[DFT (PBEsol)] intermetallic FePt₂Au [P4/mmm]: unit-cell parameter a = 2.761 Å, lattice parameter c = 7.712 Å, theoretical density = 18.16 g/cc, average nearest-neighbor distance = 2.648 Å, shortest nearest-neighbor distance = 2.610 Å
[DFT (r2SCAN)] intermetallic CaAu₂In₂ [P1̄]: unit-cell parameter a = 4.810 Å, lattice parameter b = 5.340 Å, lattice parameter c = 9.434 Å
[DFT (r2SCAN)] intermetallic BaAgBi [P6₃/mmc], phosphorus-for-bismuth substitution, 1 out of 8: unit-cell parameter a = 4.922 Å, lattice parameter c = 9.316 Å, mean distance between the dopant and its 3 nearest neighbours = 2.580 Å, relative change in volume per atom = -2.618 %
[DFT (r2SCAN)] BeO [F-43m]: unit-cell parameter a = 3.796 Å
[DFT (r2SCAN)] Ti3PtC2 [P63/mmc], B substituting for C, 1 in 16: unit-cell parameter a = 3.052 Å, lattice parameter c = 18.14 Å, mean distance between the dopant and its 6 nearest neighbours = 2.175 Å, relative change in volume per atom = 0.502 %
[DFT (r2SCAN)] Ba2RhAuN [P4/mmm]: unit-cell parameter a = 5.737 Å, lattice parameter c = 3.792 Å, theoretical density = 7.830 g/cc, average nearest-neighbor distance = 2.594 Å, average distance between Au and its 8 nearest neighbours = 3.439 Å
[DFT (r2SCAN)] AgAs₂ (silver arsenide) [P2₁/c], cadmium-for-silver substitution, 1 out of 8: unit-cell parameter a = 6.486 Å, lattice parameter b = 5.510 Å, lattice parameter c = 8.478 Å, mean distance between the dopant and its 5 nearest neighbours = 2.767 Å, relative change in volume per atom = 1.812 %
[DFT (PBEsol)] intermetallic Mn₇Co [Fm3̄m], copper-for-cobalt substitution, 1 out of 4: unit-cell parameter a = 6.907 Å, mean distance between the dopant and its 12 nearest neighbours = 2.479 Å, relative change in volume per atom = 0.373 %
[DFT (r2SCAN)] Al₆P₄AsSb [Pm]: unit-cell parameter a = 6.892 Å, lattice parameter b = 3.975 Å, lattice parameter c = 9.740 Å
[DFT (PBEsol)] LaVO3 [Pnma], Br substituting for O (5-fold site), 1 in 24 (remark: not the ground state): unit-cell parameter a = 5.609 Å, lattice parameter b = 7.823 Å, lattice parameter c = 5.580 Å, mean distance between the dopant and its 2 nearest neighbours = 2.345 Å, relative change in volume per atom = 4.402 %
[DFT (r2SCAN)] CsLaIn2I6 [R3]: unit-cell parameter a = 8.780 Å, lattice parameter c = 23.20 Å
[DFT (r2SCAN)] H₄FeNBr₃ [P6₃], phosphorus-for-nitrogen substitution, 1 out of 4: unit-cell parameter a = 7.507 Å, lattice parameter c = 6.315 Å, mean distance between the dopant and its 4 nearest neighbours = 1.399 Å, relative change in volume per atom = -0.024 %